DFT results

r²SCAN+rVV10 run on SiCl₄ on clean anatase TiO₂(001), coverage 0.78 × 10¹⁴ cm⁻², molecular state (remark: the real surface's reconstruction is left out; at best metastable, as a reacted form is lower in r2SCAN+rVV10) finished: min. d(Cl–Ti), adsorbate Cl to surface Ti = 2.42 Å, min. d(Si–O), adsorbate Si to surface O = 1.63 Å, largest Δr(Si–Cl) upon adsorption = 0.288 Å
rev-vdW-DF2 run on SiCl2SiCl3 adsorbed on Si-terminated TiSi(210) (axes b < c < a) finished: minimum bond length from adsorbed-species chlorine to surface titanium = 2.61 Å, minimum bond length from adsorbed-species silicon to surface titanium = 2.44 Å, longest chlorine-silicon bond length in the adsorbate = 2.25 Å, Si–Si bond length in the adsorbate = 2.40 Å
vdW-DF2 run on SnCl4 adsorbed on bare TiN(100), coverage 0.86 per nm², intact finished: min. d(Cl–Ti), adsorbate Cl to surface Ti = 2.59 Å